First-principles data

rev-vdW-DF2 gives the Sb_{Te} defect (site 3 of 3) in Hf4S4SeTe3 (space group P1) (substituted fraction x = 1/6) (remark: doubtful: it relaxed to a cell whose proportions differ from the given one's by over 8%) a substitution energy of 1.23 eV.

r²SCAN predicts that the Ca_{Sr} defect in Sr2Cu4GeAs3 (space group C222) (substituted fraction x = 1/6) has a substitution energy of 0.15 eV.

r²SCAN gives As substituting for Si (next to 5 Hf, 3 Pd and 1 Si) in Hf2PdSi2 (space group C2/m) (1 in 12) a substitution energy of 0.51 eV.

r²SCAN predicts that the F_{O} defect (site 1 of 3) in Sr2CoReO6 (space group P2_1/c) (substituted fraction x = 1/24) (remark: not the ground state; doubtful) has a substitution energy of -0.68 eV.

HSE gives V substituting for W (next to 4 Ti and 10 W) in Ti2W7 (space group P-3m1) (1 in 28) (remark: doubtful: it includes the strain energy of another functional's geometry) a substitution energy of 0.19 eV.

GAM gives the Nb_{Ti} defect in TiRuPtAl (space group P4mm) (substituted fraction x = 1/8) (remark: doubtful: it includes the strain energy of another functional's geometry) a substitution energy of 1.25 eV.

GGA-PBEsol gives the Sb_{Te} defect (site 3 of 3) in Cd4ZnSe2Te3 (space group C2) (substituted fraction x = 1/9) a substitution energy of 1.55 eV.

AM05 gives the Li_{Zn} defect (site 3 of 3) in La2CuZn4Ga3 (space group C222) (substituted fraction x = 1/12) (remark: doubtful: it includes the strain energy of another functional's geometry) a substitution energy of 0.63 eV.

r²SCAN predicts that the Ag_{Pt} defect in MgPt2In (space group P4/mmm) (substituted fraction x = 1/16) has a substitution energy of 1.47 eV.

HSE predicts that Si substituting for Ga (8-fold site) in Au8Ga3Sn2 (space group C2/m) (1 in 6) has a substitution energy of 0.82 eV.

r²SCAN+D3(BJ) predicts that the Na_{Al} defect (6-fold site) in Pt2Al3 (space group P-3m1) (substituted fraction x = 1/18) has a substitution energy of 2.15 eV.

WC gives the La_{Ti} defect in MoSi2-type Ti2Pd (substituted fraction x = 1/18) (remark: doubtful: it includes the strain energy of another functional's geometry) a substitution energy of 1.82 eV.

HSE predicts that the W_{Mo} defect (site 1 of 2) in Hg2Mo2O7 (space group P-1) (substituted fraction x = 1/8) (remark: doubtful: it includes the strain energy of another functional's geometry) has a substitution energy of -0.63 eV.

HSE predicts that the Cd_{Bi} defect in Hf6VBi2 (space group P31m) (substituted fraction x = 1/6) has a substitution energy of 0.92 eV.

HSE predicts that the Ag_{Mg} defect in MgLa2GeO6 (space group R-3) (substituted fraction x = 1/4) (remark: doubtful: it includes the strain energy of another functional's geometry) has a substitution energy of 7.60 eV.

HSE predicts that the Sr_{Ca} defect in Ca2YCu4Ge4 (space group C2/m) (substituted fraction x = 1/6) has a substitution energy of 0.51 eV.

GGA-PBEsol predicts that the Br_{O} defect (4-fold site) in Ti4O5 (space group I4/m) (substituted fraction x = 1/20) has a substitution energy of 5.66 eV.

HSE gives the Cd_{Tl} defect in Li3Tl (space group Fm-3m) (substituted fraction x = 1/8) a substitution energy of 0.28 eV.

rev-vdW-DF2 gives Si substituting for Ga in Rh7Ga (space group Fm-3m) (1 in 4) (remark: doubtful: it includes the strain energy of another functional's geometry) a substitution energy of -0.09 eV.

r²SCAN gives the Au_{Hg} defect in HgS (space group P4_2/mnm) (substituted fraction x = 1/16) a substitution energy of 1.34 eV.

HSE gives the Y_{Zr} defect in ZrPtGa (space group P-62c) (substituted fraction x = 1/12) a substitution energy of -0.02 eV.

rVV10 predicts that Sb substituting for Sn (site 2 of 3) in Sn3PtS3Se5 (space group P3m1) (1 in 9) has a substitution energy of 0.70 eV.

r²SCAN+SOC predicts that the Li_{Ga} defect (14-fold site) in ScCoGa3 (space group Pm-3m) (substituted fraction x = 1/18) has a substitution energy of -0.34 eV.

vdW-DF gives Cs substituting for K in KAuBr6 (space group P-1) (1 in 4) (remark: doubtful: it includes the strain energy of another functional's geometry) a substitution energy of -0.40 eV.